DFT results

Formula	Symmetry	Case	Theory	Remark	Result
reaction CH3C(O)CHC(CH2)O* + O* → CH2C(O)CHC(CH2)O* + OH* on the Ir(100) surface	-	-	rev-vdW-DF2	this method missed its lab check	activation barrier from the separately adsorbed reactants 0.89 eV
initially adsorbate-free β-Si3N4(0001) surface in a rearranged configuration, at an adsorbed HF loading of 6.0/nm²	-	removal of one surface atom as SiF4(g), 1.50 nm² cell	rev-vdW-DF2//r²SCAN+rVV10	not checked against measurements; a rebuilt layer, which a real surface needn't reach; an upper bound	removal energy (at the easiest site found, with any ligands taken from the surface) 8.10 eV
supported Mn_3 cluster on W(110) with a half-monolayer (2×1) adlayer of O in 3-fold hollows	-	lowest form found, including any reaction with the surface	PBEsol	the same calculation in r2SCAN+rVV10 missed its lab check; it reacts with the surface, and a lower structure may well be missing	binding energy per atom against isolated adatoms (positive if bound) 0.65 eV; binding energy per atom against free atoms (positive if bound) 3.77 eV
reaction Ru(C2H5)Cp(CO)2* → Ru(C2H5)(CO)2* + (Cp)* on Ru(10-15) precovered with 8.9 NH per nm²	-	1.69 nm² cell	harmonic transition-state theory on RPBE//rev-vdW-DF2	the barrier may be too high, as the path starts above the reactants' lowest state; only an estimate, as no saddle converged; may be too fast, as any rise to the separated fragments isn't counted	log10 of the reaction probability per collision from the gas (300 °C, if the layer doesn't block it) -32.7
amorphous SiO2 with 4.1 OH per nm²	-	band of the O-H stretch of OH bonded to Hf (the higher in wavenumber of 2 such; one mode per cell) at the reacting site after the step O-H* + O-Hf(OH)3* → (O)2Hf(OH)2* + H2O (earlier: HfCl4 binds at O-H and loses Cl as HCl, then H2O replaces the grafted group's Cl with OH, releasing HCl (three times)), 1.5 nm² cell	r²SCAN+rVV10	such values missed their lab check in r2SCAN+rVV10; one small patch, and a learned potential made the glass; the product may have lower forms	harmonic wavenumber 3919 cm-1; anharmonic wavenumber (Morse estimate) 3733 cm-1; harmonic wavenumber with D in place of H 2857 cm-1
corundum (aluminium oxide)	-	F_{O}-Ge_{Al} pair, in its lowest form at each charge	HSE06	not checked against measurements	change in formation energy at a hydrostatic volume change of -1.5% (charge 0) 282 meV; change in formation energy at a hydrostatic volume change of +1.5% (charge 0) -280 meV; change in formation energy at -2% biaxial strain in the (001) plane (charge 0) 694 meV; change in formation energy at +2% biaxial strain in the (001) plane (charge 0) -708 meV; change in formation energy at -1% strain under uniaxial stress along [100] in the most favourable orientation (charge 0) 107 meV; change in formation energy at +1% strain under uniaxial stress along [100] in the most favourable orientation (charge 0) -143 meV
A-type lanthanum(III) oxide	-	N_{O}-V_{O} pair, charge 0, spin 1/2, on the O site with 6 La at a mean 2.73 Å and the O site with 4 La at a mean 2.39 Å, about Cs symmetry, nucleus: La with 1 N at 2.33 Å and 5 O at 2.33 to 2.84 Å, 4.09 Å from the atom with the most spin, mean of 2 alike	DD-PBE0 on HSE06 geometries	the isotropic part lacks core polarization	isotropic ¹³⁹La hyperfine coupling a 109 MHz; axial ¹³⁹La hyperfine coupling b (A∥ = a + 2b) 18.6 MHz
titanium monosilicide (TiSi)	Pnma	Cd_{i} center	optB86b-vdW on r²SCAN geometries	not checked against measurements; it pushes an atom of Si off its site	solution energy (against bulk Cd) 5.59 eV
monoclinic hafnium dioxide	P2_1/c	Ba_{Hf}-Ti_{Hf} pair, charge -1, spin 1/2, about C1 symmetry, nucleus: Hf with 7 O at 1.98 to 2.31 Å, 2.23 Å from the atom with the most spin	PBEsol on HSE06 geometries	this charge is never the stable one	net spin on the atom (in its Voronoi cell) -0.009 electrons
4H-carborundum	-	Mo_{C} center, 4H polytype, hexagonal (h) C site, charge +2, Mo relaxed off the site, like an interstitial beside a vacancy	PBEsol (partly with r²SCAN force constants) + T-matrix	not checked against measurements; the defect's scattering is probably a little low; a charged defect's resonance can depend on the cell's size; from a small supercell, whose images affect the defect strongly	lowest resonant phonon-scattering frequency (sharp or broad, from the scattering phase shifts) 3.1 THz
interstitial Zn in amorphous SiOCN containing 11% H	-	charge 0, mean over cells	HSE06 on r²SCAN geometries	not checked against measurements; the glass is a bond-switching model; a lower path may be missing; an electronic state is unsure	barrier to migrate 10 Å from its lowest site 2.77 eV
amorphous Ga-Zn-O with Ga:Zn = 5:1	-	O atom (bonded to 3 Ga; 3.81 Å from the defect) at interstitial H (charge -1; as a hydroxyl; nearest metals Ga at 2.4 Å, Ga at 2.5 Å, Ga at 2.6 Å, Ga at 3.1 Å and Ga at 3.2 Å)	r2SCAN	not checked against measurements; a learned potential made the glass; metals trap two of the electrons; includes a lasting rearrangement of the glass; without the cell's charged background, about 0.2 eV higher per unit of positive charge; with the core hole its sign may differ	initial-state O 1s binding-energy shift (relative to its element's mean in the defect-free film) 0.43 eV; initial-state O 1s binding-energy shift (relative to the same atom without the defect) 0.07 eV
Ti segregant at the coincidence interface between Mo(110) and β-Si3N4(0001)	-	one solute atom per 1.05 nm², matched at 15:2 surface cells, rotated by 19.5°, Si3N4 strained by 3.6% and 1.5%	PBEsol	the same calculation in r2SCAN missed its lab check; an idealized interface, with no sites tried inside the Si3N4; the fracture surfaces are metastable; the parted face has a broken bond, near which the guest sits; includes a transfer of charge that parted faces wouldn't have	Rice-Wang change in the work of separation per solute atom (negative if embrittling) (solute on the Si3N4 fracture surface) -1.64 eV
amorphous In-Zn oxide (In:Zn = 1:3)	-	Zn atom (bonded to 4 O at 1.93 to 2.00 Å), defect-free, quenched sample 7	r²SCAN with semicore states	such values missed their lab check; a learned potential made the glass	quadrupole coupling C_Q of ⁶⁷Zn 17.8 MHz
orthorhombic antipolar HfO2 (space group No. 61, Pbca) containing scandium on 6.25% and vanadium on 6.25% of its cation sites	-	stress-free, one quasi-random Hf28Sc2V2O64 cell	r²SCAN+rVV10	not checked against measurements	shortest edge of the pseudocubic cell 4.963 Å; middle edge of the pseudocubic cell 5.029 Å; longest edge of the pseudocubic cell 5.194 Å
amorphous 2:1:3 indium-gallium-zinc oxide	-	Zn atom (bonded to 4 O; 3.15 Å from the defect) at an O vacancy holding one H (charge +1; as H on metal; the missing O was bonded to 3 In and 1 Zn; nearest metals In at 2.0 Å, In at 2.1 Å, Zn at 2.5 Å, In at 2.6 Å and Zn at 3.2 Å)	r2SCAN	such values missed their lab check; a learned potential made the glass	quadrupole coupling C_Q of ⁶⁷Zn -12.8 MHz; field-gradient asymmetry η 0.30
unsupported (101) nanosheet comprising 6 cationic layers of t-Hf0.5Zr0.5O2 (P42/nmc)	-	indexed on a 3.6 × 3.6 × 5.2 Å cell, Hf and Zr in alternate planes, bare, doped with 2 In for Hf and 1 O vacancy per 45 Å² cell, dopants in the outermost cation layer	LDA on r²SCAN+rVV10 geometries	the same calculation in r2SCAN+rVV10 missed its lab check; includes the doped film's leaving its phase; the doped film is only metastable with the dopants in the middle; includes a rearrangement of a face with the dopants in the middle	segregation energy from the film's middle (negative if favorable) -0.800 eV per In
beta-Ga2O3	C2/m	Ti on Ga's site next to interstitial O, charge -1, on the Ga site with 6 O at 1.94 to 2.07 Å, atom: Ga with 5 O at 1.89 to 1.93 Å, 1.9 Å from the defect	r²SCAN ΔSCF	such values missed their lab check, which had only other elements	core-level Ga 2p binding-energy shift (relative to the same site in the perfect crystal) -0.87 eV; core-level Ga 2p binding-energy shift (relative to the mean over Ga's sites in the perfect crystal) -0.83 eV; initial-state part of the Ga 2p shift (relative to the same site in the perfect crystal) -0.85 eV; final-state (screening) part of the Ga 2p shift (relative to the same site in the perfect crystal) -0.02 eV
amorphous Ga-Zn oxide (Ga:Zn = 2:1)	-	O atom (bonded to 2 Ga and 1 Zn at 1.85 to 2.00 Å) (the lower in coupling of 2 such), defect-free, quenched sample 8	r²SCAN with semicore states	such values missed their lab check; a learned potential made the glass; the sign means little, as η is near 1	quadrupole coupling C_Q of ¹⁷O 5.01 MHz
reactant adduct in the vapor-phase ligand-exchange step TaH(CH3)3Cl + AlH3 → TaH2(CH3)3 + AlH2Cl	-	singlet	ωB97X-D3(BJ)	-	entropy at 298 K and 1 bar relative to the separated reactants -158.7 J/(mol K); Ta-Al distance (additional bond between the two reactants) 2.83 Å; Ta-Al Mayer bond order (additional bond between the two reactants) 0.45; H-Al distance (additional bond between the two reactants) 1.69 Å; H-Al Mayer bond order (additional bond between the two reactants) 0.46; total Hirshfeld charge on the first reactant's atoms 0.03 e
Al3YN4	Cm	vanadium substitutional on Y, an ordered alloy	r²SCAN with HSE06 band edges	such peaks were too low in GaN; this method missed its lab check on levels	emission peak if radiative (electron capture at charge +2) 1.45 eV
amorphous In-Ga-Zn oxide (In:Ga:Zn = 1:4:1)	-	O atom (bonded to 3 Ga at 1.84 to 2.00 Å), defect-free, quenched sample 3	r²SCAN with semicore states	such values missed their lab check; a learned potential made the glass	quadrupole coupling C_Q of ¹⁷O 5.29 MHz
single H substituting for one O in amorphous In–Sn oxide of composition In:Sn = 5:1	-	mean over sites, Fermi level at the conduction band minimum, against ½O2 and ½H2	HISS	a learned potential made the glass; not checked against measurements; some of its traps are shallow in r2SCAN, and may ionise in a larger cell; at some sites another trap is over 1 eV lower	formation energy (charge -1) 5.04 eV
gaseous Mn(CF3)(CO)4⁻	-	doublet, anion of: tetracarbonyl(trifluoromethyl)manganese	ωB97X-D3(BJ)	-	zero-point energy 1.277 eV